Computed values

According to HSE06 ΔSCF on r²SCAN geometries, an O atom (neighbours Zn at 1.95 Å (which has 4 O), Zn at 1.97 Å (4 O), Zn at 1.97 Å (4 O), Zn at 2.00 Å (4 O)) in a-GaZnO (Ga:Zn = 1:5) (defect-free, quenched sample 2) (remark: not checked against measurements; a learned potential made the glass) has a core-electron binding energy shift ΔCEBE of O 1s from the O mean in the defect-free film of -0.32 eV.
At the r²SCAN-D4//ωB97X-D3(BJ) level, gaseous NH2Cl (name: chloroamine) (remark: not checked against measurements) shows an adiabatic IE of 9.38 eV, an adiabatic electron affinity (anion is a weakly bound complex of fragments) of 1.59 eV and a VDE (anion optimizes to a loose complex of fragments) of 3.92 eV.
At the r²SCAN on r²SCAN+rVV10 geometries level, an O atom (in C2H5Cl2HfO2; bonded to H, C and Hf) of the adsorbed product of the step O-HfCl3* + glycol → O-HfCl2(OCH2CH2OH)* + HCl (earlier: HfCl4 binds at O-H and loses Cl as HCl) on α-cristobalite SiO2(101) slab with single (Q3) silanols at a coverage of 4.9 nm⁻² (coverage 0.61 per nm²) (remark: the product may have lower forms) shows a Bader charge on O in the ground state of -1.19 e, an O Bader charge (core-hole state, incl. hole charge) of -0.88 e and an extra electrons in the adsorbate's Bader volumes with the core hole relative to the ground state (overestimate of charge transfer) of 0.13.
At the ωB97M-V//ωB97X-D3(BJ) level, the gas-phase ion-pair formation e⁻ + SiPhCl2 → SiCl2⁻ + Ph⁺ + e⁻ (remark: not checked against measurements) shows a minimum energy thermochemically required for the reaction at 0 K of 9.34 eV.
According to PBEsol, TiO2 (rutile) ((100) film strained 25% of the way to the lattice of IrO2, space group P42nm) (remark: not checked against measurements) has a strain energy referenced to the fully relaxed, stress-free cell of 11.2 meV per formula unit, an average in-plane stress (tensile positive) of 2.7 GPa, a strain applied to the film plane via the basal-plane lattice parameter (tension positive) of -0.66 % and a strain applied to the film plane via the c lattice parameter (tension positive) of 1.83 %.
According to HSE06 on r²SCAN geometries, an O atom (bonded to 1 In and 3 Ga; 2.83 Å from the defect) at an O vacancy (charge +2; the missing O was bonded to 2 Ga and 1 Zn; nearest metals Zn at 2.0 Å, Ga at 2.2 Å, Ga at 2.3 Å, Ga at 2.5 Å and Ga at 3.3 Å) in amorphous In-Ga-Zn oxide (In:Ga:Zn = 2:1:1) (remark: such values missed their lab check; a learned potential made the glass; the sign means little, as η is near 1) has a ¹⁷O C_Q of 2.81 MHz.
At the r²SCAN ΔSCF level, a Ga atom (neighbours O at 1.87, 1.88 and 1.92 Å; H at 1.54 Å; nearest metal In at 2.93 Å; 1.54 Å from the defect) at an O vacancy holding two H (charge 0; as two H on metals; the missing O was bonded to 1 In and 2 Ga; nearest metals Ga at 1.9 Å, In at 2.4 Å, In at 3.1 Å, Ga at 3.3 Å and Ga at 3.4 Å) in amorphous In-Ga oxide (In:Ga = 1:2) (remark: not checked against measurements; a learned potential made the glass; includes a lasting rearrangement of the glass) shows a core-electron binding energy shift ΔCEBE of Ga 2p from the Ga mean in the defect-free film of -0.33 eV.
At the r²SCAN-D4//ωB97X-D3(BJ) level, the gas-phase ion-pair dissociation e⁻ + CoH2F → CoH2⁺ (rearranged) + F⁻ + e⁻ (remark: not checked against measurements; a ground state's spin is unsure; a species has a lower, rearranged form) shows a minimum energy thermochemically required for the reaction at 0 K of 8.02 eV.
At the r²SCAN-D4/SMD//B3LYP-D4 level, the solution-phase oxidation by HO2⁻ of the Si–Si linkage in Si(OH)2F–SiH3 (a cluster mimicking silicon, with water as solvent) (3 further explicit waters, etchant at 1 mol/L, multistep oxidation) (remark: this method missed its lab check; the change with temperature is unreliable) shows a base-10 logarithm of the per-bond Eyring rate in s⁻¹ at 80 °C and an etchant concentration of 1 mol L⁻¹ of 8.8.
According to r²SCAN+rVV10, an N atom (bonded to 2 C and Zr, and to Ir of the surface; one of 3 alike) of intact adsorbed ZrCp(NMe2)3 on clean Ir(111) (coverage 0.98 per nm²) (remark: at best metastable, as a reacted form is lower) has a min. N-C bond distance of 1.46 Å, a max. N-C bond distance of 1.47 Å, a nitrogen–zirconium bond length of 2.19 Å, a bond length between adsorbate N and surface Ir of 2.18 Å and a height above the topmost non-hydrogen atom of the adsorbate-free surface of 2.4 Å.
At the HSE06 + Boltzmann transport with a constant mean free path level, orthorhombic HfIrGe (Pnma, No. 62) (r2SCAN structure, axes b < a < c) (remark: not checked against measurements) shows a transverse Lorentz-force magnetoresistance Δρ/ρ (mean over three axes, B × MFP = 100 T nm) of 0.91 %, a transverse Lorentz-force magnetoresistance Δρ/ρ (mean over three axes, B × MFP = 1000 T nm) of 32 %, an orbital LMR at B × MFP = 100 T nm (mean of three axes) of 0.69 % and an orbital LMR at B × MFP = 1000 T nm (mean of three axes) of 19 %.
According to unimolecular rate theory on CCSD(T)//PBE0-D3(BJ), gaseous AlH2(acac) (10 Pa in 100 Pa of N2, acac: acetylacetonate) (remark: the same calculation in ωB97M-V missed its lab check on main-group rates) has a log10 of the total rate of unimolecular breakdown in one step, in s⁻¹, at 100 °C of -15.0, a log10 of the total rate of unimolecular breakdown in one step, in s⁻¹, at 200 °C of -9.1, a log10 of the total rate of unimolecular breakdown in one step, in s⁻¹, at 300 °C of -5.3, a log10 of the total rate of unimolecular breakdown in one step, in s⁻¹, at 400 °C of -2.5 and a T(k_tot = 0.01 s⁻¹) for one-step unimolecular decomposition of 425 °C.
According to rev-vdW-DF2//r²SCAN+rVV10, the reaction AlMe3 → AlMe2* + Me* (AlMe3 = trimethylaluminium) at a full inhibitor layer of butanethiol (bound by BuSH → C4H9S* + ½ H2; 6.1 per nm²) on clean Cu(111) (1.48 nm² cell) (remark: not checked against measurements; the inhibitors move aside, over an unknown barrier) has a reaction energy with the products still adsorbed, referenced to the separated reactants of 2.81 eV.
According to HSE06-D3//r²SCAN+rVV10, C2H4 adsorbed on Si(111)-(1×1)-H with monolayer H termination of the top Si atoms (coverage 0.87 per nm², intact) (remark: not checked against measurements; at best metastable, as a reacted form is lower in r2SCAN+rVV10) has an adsorption energy (negative if bound) of -0.19 eV.
At the r²SCAN level, a Ga atom (bonded to 4 O; 2.04 Å from the defect) at an O vacancy (charge +2; the missing O was bonded to 2 In and 1 Ga; nearest metals Ga at 2.0 Å, In at 2.4 Å, Zn at 2.8 Å, Ga at 2.8 Å and In at 2.8 Å) in amorphous InGaZnO4 with a low mass density of 4.75 g cm⁻³ (remark: not checked against measurements; a learned potential made the glass; includes a lasting rearrangement of the glass; without the cell's charged background, about 0.2 eV higher per unit of positive charge; with the core hole its sign may differ) shows an initial-state chemical shift of the Ga 1s binding energy from its mean in the defect-free film of 0.12 eV and an initial-state contribution to the Ga 1s binding energy shift, referenced to the same atom with no defect present of 0.15 eV.
At the vdW-DF2 level, NH2 adsorbed on the clean Ni(111) surface (coverage 1.20 per nm², intact) shows a d_min(N_ads-Ni_surf) of 1.97 Å.
According to LDA, polar orthorhombic HfO2 (space group Pca2_1) with 12.5% of the cations replaced by Gd and 12.5% by Ta (stress-free, one quasi-random Hf24Gd4Ta4O64 cell, single domain, axis 1 the long one and 3 along the polarization as counted from fluorite) (remark: not checked against measurements) has an elastic modulus C44 of 90 GPa, an elastic modulus C55 of 92 GPa and an elastic modulus C66 of 133 GPa.
At the r²SCAN level, a Ga atom (bonded to 5 O; 3.55 Å from the defect) at interstitial H (charge -1; as H on metal; nearest metals Ga at 1.5 Å, Ga at 2.3 Å, Ga at 3.0 Å, Ga at 3.4 Å and Ga at 3.5 Å) in am-Ga2O3 (remark: such values missed their lab check; a learned potential made the glass; usually not the lowest form at this charge; includes a lasting rearrangement of the glass) shows a ⁷¹Ga quadrupole coupling constant (C_Q) of 20.2 MHz and an asymmetry ηQ of the quadrupole coupling tensor of 0.10.
At the RPBE level, a C dopant on a Si site (CSi) in orthorhombic hafnium disilicide (Cmcm, No. 63) (the 4c Si site whose nearest neighbor is Si at 2.58 Å) (remark: not checked against measurements) shows a relative formation energy of C (most stable site = 0) under extreme Hf-rich conditions, at which a native defect forms at no energy cost of 1.15 eV, a relative formation energy of C (most stable site = 0) under extreme Si-rich conditions, at which a native defect forms at no energy cost of 2.09 eV and a relative formation energy of C (most stable site = 0) at chemical potentials midway between the two limits of 1.15 eV.
According to r²SCAN-D4//ωB97X-D3(BJ), the gas-phase dissociative electron attachment e⁻ + HfCl3(OSiMe3) → HfCl2(OSiMe3)⁻ + Cl (remark: not checked against measurements) has a minimum energy thermochemically required for the reaction at 0 K of 4.46 eV.
At the detailed balance with unit sticking on RPBE//rev-vdW-DF2 level, Cl* on Rh(211) (remark: the same calculation in rev-vdW-DF2 missed its lab check on binding energies) shows a desorption rate constant at 200 °C, log10(k/s⁻¹) of -21.6, a desorption rate constant at 300 °C, log10(k/s⁻¹) of -15.3 and a desorption rate constant at 400 °C, log10(k/s⁻¹) of -11.0.
According to RPBE + defect scattering theory, a vacant Al site (VAl) in tetragonal niobium trialuminide (I4/mmm, No. 139) (the 2b Al site, D022 structure) (remark: not checked against measurements; only the initial slope, as a whole at.% may add far less; may not be converged with the cell's size) has an isotropic average of the dilute-limit defect resistivity per at.% of 132 μΩ cm per at.%.
At the r²SCAN+rVV10 level, wz-AlN with Hf and compensating vacancies on 6.25% and 2.08% of the cation lattice sites, respectively ((0001) film at -1% biaxial strain, one quasi-random Al44Hf3N48 cell) shows a Bader charge of Al (average) of 2.50 e, a Bader charge of Hf (average) of 2.34 e and a Bader charge of N (average) of -2.44 e.
According to r²SCAN with semicore states, a Zn atom (bonded to 4 O at 1.90 to 2.18 Å) in a-InZnO (In:Zn = 1:3) (defect-free, quenched sample 3) (remark: such values missed their lab check; a learned potential made the glass) has a zinc-67 quadrupolar coupling C_Q of 28.9 MHz.
According to harmonic transition-state theory on rev-vdW-DF2, the reaction AlCpI2* → AlCpI* + I* on Al/Co-terminated CoAl(110) (remark: this method missed its lab check on barriers; a bond is so stretched that an adsorbate may be little more than its pieces; close to its periodic image, so may depend on the cell's size; the barrier may be far too high, as the path may not begin at the reactant's lowest pose; no saddle was found on the path) has a log10 of the rate constant of the forward reaction in s⁻¹ at 200 °C of 8.3, a log10 of the rate constant of the forward reaction in s⁻¹ at 300 °C of 9.3 and a log10 of the rate constant of the forward reaction in s⁻¹ at 400 °C of 9.9.
According to r²SCAN, a Cl dopant on an As site (ClAs) in gallium monoarsenide (neutral, Cl relaxed off the site) (remark: rough, as an atom is too loosely held to be harmonic) has a Cl–Ga stretching force constant for the 2 nearest Ga atoms among the neighbors of Cl and of its initial site of 2.0 eV/Å² and a stretching constant k(Cl–Ga) for the 3rd–4th nearest Ga among atoms neighboring Cl or its starting site of 0.7 eV/Å².
According to ωB97M-V/SMD//B3LYP-D4 with no outer waters, the aqueous conversion of [CoF3(H2O)2]⁻ (trigonal bipyramidal, quartet) to [CoF3(H2O)3]⁻ (octahedral, quartet) (balanced by liquid water) (remark: not checked against measurements) has a standard free energy change ΔG° at 25 °C of 16.2 kJ mol⁻¹.
According to RPBE//r²SCAN+rVV10, the reaction HBr(g) → HBr(surface, split or whole) on initially bare AlN(10-10), after adsorbing 4.3 HBr per nm² (0.93 nm² cell) (remark: not checked against measurements) has a mean energy change of the reaction on going from zero to this coverage of -2.87 eV and a ΔEr averaged over the coverage interval starting at 3.2 nm⁻² and ending at this coverage of -2.81 eV.
At the ωB97M-V/SMD//B3LYP-D4 with no outer waters level, aqueous [Hf(C2H2O3)(OH)2(H2O)3] (pentagonal bipyramidal, singlet, ligand bound by 1 alcohol O and 1 carboxyl O; ligand, in any protonation state: glycolate) shows a HOMO eigenvalue of -9.680 eV, a LUMO energy (may be a diffuse state) of 0.599 eV, a solvation energy from a continuum solvent model of -235.1 kJ mol⁻¹ and a magnitude of the dipole moment of 20.29 D.
At the HSE06 level, polar orthorhombic ZrO2 (space group Pca2_1) with 6.25% of the cations replaced by La and 6.25% by Ta (stress-free, one quasi-random Zr28La2Ta2O64 cell) (remark: not checked against measurements) shows a direction-averaged optical permittivity of 4.69.
According to r²SCAN+rVV10, single Ta atom on unsupported 1H-phase MoSe2 monolayer with one substitutional O at an upper-face Se site (where it lands from above, in a periodic sheet of 81 atoms) has an ε_HOMO relative to E_vac on the atom's side of -4.48 eV and a lowest unoccupied molecular orbital (LUMO) energy with respect to the vacuum on the atom's side of the sheet of -4.13 eV.
According to r²SCAN+rVV10, an unsupported monoclinic θ-Al2O3(100) film (C2/m, 2 cation layers) (indexed on a 11.8 × 2.9 × 5.6 Å cell, bare) (remark: this method missed its lab check) has a surface relaxation of the metal-layer spacing d_1,2 compared with the bulk crystal (first layer outermost, mean of both surfaces) of -0.5 %.